DFT results

- bare Cu(100), ordered monolayer of the phosphonic acid C4H11O3P (R-PO(OH)2 → RPO3H* + ½ H2, R = butyl), 3.94 molecules per nm², 1 per cell: rev-vdW-DF2 (remark: this kind of calculation missed its lab check; such tilts were far too large) tail-group tilt (from surface normal) 48 °
- clean molybdenum (110) surface, ordered monolayer of the phosphonic acid C12H24F3O3P (R-PO(OH)2 → RPO3H* + ½ H2, R = 12,12,12-trifluorododecyl), areal density 4.77 nm⁻², 1-molecule supercell: rev-vdW-DF2 (remark: this kind of calculation missed its lab check; such tilts were far too large) tail-group tilt (from surface normal) 33 °